RuPt [P-6m2], neutral Pt vacancy, 36-atom cell by DFT (r2SCAN) → average displacement of first-nearest-neighbor atoms away from the defect site -0.073 Å, maximum change in position of a host atom 0.094 Å
zinc-blende SiC(110) slab, H-passivated thin film, t = 7.7 Å by DFT (r2SCAN) → valence band maximum below the vacuum level 5.29 eV